compound; system; functional; remark; transition level above valence band of amorphous In2O3 (+1/0) [eV]
In on Hf's site near the interface of amorphous HfO2 on amorphous In2O3; 0.4 Å into the amorphous HfO2 from interface 1, at a site bonded to 6 O; HISS; "one site in one model; a metastable level in HSE06; involves a charge at which the stack's own anions bond to each other; the same calculation in HSE06 missed its lab check"; 2.52